First-principles data

Calculations on a neutral Pt antisite on the Ni site in PtNiSi₂ (Pmc2₁, no. 26) (32-atom supercell) with PBEsol yield an avg. 1NN radial relaxation around the defect (+ outward, − inward) of 0.069 Å and a max. displacement of host atoms of 0.123 Å.
Calculations on a neutral Zr-site vacancy in tetragonal ZrOS (24-atom supercell) with r2SCAN yield an avg. 1NN radial relaxation around the defect (+ outward, − inward) of 0.177 Å and a max. displacement of host atoms of 0.177 Å.